compound & symmetry & case & theory & calculated band-gap energy [eV] \\
\hline
TiZr$_2$HfO$_8$ & Pm, monoclinic & (001) biaxial strain, ε = +3% & DSH & 7.02 \\
ZnCdGe$_2$Sb$_4$ & I$\bar{4}$, tetragonal & in the CdZnSn$_2$Sb$_4$ lattice & r²SCAN & 0.00 \\